Computed values

At the harmonic transition-state theory on rev-vdW-DF2 level, the reaction SiBrI3* → SiI3* + Br* on Si-terminated ZrSi2(021) (axes c < a < b) (remark: this method missed its lab check on barriers; the surface itself rearranges; only an estimate, as no saddle converged) shows a log10 of the reverse rate constant in s⁻¹ at 300 °C, per site at unit coverages of -2.7 and a log10 of the reaction probability per incident gas molecule at 300 °C of 0.0.
According to PBEsol on r²SCAN geometries, an additional niobium atom in the amorphous Ta75Si25 matrix (relaxed from the largest voids, mean over sites) (remark: the same calculation in r2SCAN missed its lab check; a learned potential made the glass; some hops end in hardly any well; single hops understate the barrier to diffusion) has a single-hop diffusion barrier, easiest hop of 1.76 eV and a transition-state solution energy for the easiest hop, relative to bulk niobium of 3.00 eV.
At the r²SCAN on r²SCAN+rVV10 geometries level, a substrate-free film of 7 cation layers cut parallel to (0001) from a wurtzite-type AlN crystal (P63mc) (2×2 cell, with 3 × (OH⁻ added on the positive face and H⁺ added on the negative face), doped with 1 Ga for Al per 33 Å² cell, dopants in the outermost cation layer at the polarization's positive face) (remark: the same calculation in r2SCAN+rVV10 missed its lab check) shows a Ga segregation energy relative to the film center, negative when favorable of 0.032 eV per Ga.
According to RPBE//rev-vdW-DF2, the reaction HI* → H* + I* on Ru(0001) precovered with 1.3 dmbd per nm² (1.59 nm² cell, dmbd: 2,3-dimethylbutadiene) (remark: any barrier to entering the layer is left out) has an apparent activation energy relative to the gas-phase reactant of 0.25 eV.
At the r²SCAN molecular dynamics level, one impact of a neutral 25 eV Xe atom on bare Mo(110) (incident along the normal, aimed at a point 0.1 Å from the highest Mo atom, on a line that passes 0.10 Å from Mo at the top and 1.47 Å from Mo 2.1 Å below the top, slab at 0 K) (remark: the total energy wasn't well conserved; one trajectory, not a mean) shows a Xe kinetic energy after reflection of 4.71 eV and an E_out/Ein for reflected Xe of 18.8 %.
According to RPBE on r²SCAN geometries, the recoil ejection of SiH from the surface of silicon (100) (clean p(2×2) asymmetric-dimer starting surface, HBr uptake 0.8 nm⁻²) (kick along the outward normal to the group SiH as a whole, which has 3 Si-Si bonds to the surface and whose Si lies 2.02 Å below the highest atom, 1.18 nm² cell at 0 K) (remark: the same calculation in r2SCAN missed its lab check on differences between elements' cohesive energies) has a single-point removal energy of neutral SiH with no geometry optimization of 5.91 eV.
According to transition-state theory with Eckart tunneling on ωB97M-V//ωB97X-D3(BJ), the gas-phase protonolysis AlH(CH3)2 + CH3CH(CH3)OH → AlH(CH3CH(CH3)O)(CH3) + CH4 (remark: this method missed its lab check on rates; overstated, as the saddle lies below the reactants) has a log10 k at 100 °C (high-pressure limit, k in cm³ molecule⁻¹ s⁻¹) of -12.6, a log10 k at 200 °C (high-pressure limit, k in cm³ molecule⁻¹ s⁻¹) of -13.2, a log10 k at 300 °C (high-pressure limit, k in cm³ molecule⁻¹ s⁻¹) of -13.6 and a log10 k at 400 °C (high-pressure limit, k in cm³ molecule⁻¹ s⁻¹) of -13.8.
According to optB88-vdW//rev-vdW-DF2, Ti(CH3)Cl3 adsorbed on the Si-terminated C54-TiSi2(111) surface precovered with 8.8 Si atoms/nm² (1.36 nm² cell) (remark: the same calculation in rev-vdW-DF2 missed its lab check on clean surfaces) has a chemisorption or physisorption energy (negative if bound) of -0.61 eV.
According to HSE06 on r²SCAN geometries, a Ga atom (bonded to 5 O; 3.63 Å from the defect) at interstitial H (charge +1; as a hydroxyl; nearest metals Zn at 2.3 Å, Zn at 2.4 Å, Zn at 2.6 Å, In at 2.8 Å and Zn at 3.0 Å) in amorphous In-Ga-Zn oxide (In:Ga:Zn = 5:1:3) (remark: such values missed their lab check; a learned potential made the glass) has a ⁷¹Ga QCC (C_Q) of 12.8 MHz.
According to RPBE at r²SCAN's lattice, the Be_{Ga}–Te_{As} pair in zincblende gallium(III) arsenide (F-43m) (charge 0, C3v symmetry, local vibrational mode: the 2nd highest of 2) has a harmonic mode frequency ω (64-site supercell, Brillouin zone sampled at one point) of 432 cm-1.
At the B3LYP-D4/C-PCM level, the aqueous cleavage of the Si-H bond of Si-H on the dimer of a nine-atom cage cut from Si(100) and capped with H (a cluster model of silicon) by water (helped by NH3) (3 further explicit waters, etchant at 1 mol/L, associative path) (remark: this method missed its lab check) shows a Gibbs free energy increase at 25 °C between the two points that define the ωB97M-V barrier of 117.8 kJ/mol.
According to r²SCAN ΔSCF on HSE06 geometries, an O atom (bonded to 1 Ga at 1.80 Å, 1 In at 2.07 Å and 1 Zn at 2.16 Å; 4.2 Å from the defect's centre; 5.0 Å into the amorphous InGaZnO4 from the interface) at C on O's site with added H (charge +7; 2.8 Å into the amorphous InGaZnO4 from the interface) in a stack of bilayer of a-Al2O3 on top of a-InGaZnO4 (remark: atoms' shifts narrowly missed their lab check; one small model of the interface; includes a wider rearrangement of the stack; an unsure alignment; atoms move off their sites) has an oxygen 1s binding energy minus its average over the interior of the amorphous InGaZnO4 lacking the defect of 0.66 eV.